Crystal, Case, Method, "d_min(Er–As), q = 0 [Å]", off-center displacement of Er (charge state 0) [Å]
luzonite-type Ga0.75Al0.25As, "Er_Al, chemically ordered alloy", DD-RSH-CAM, 2.70, 0.04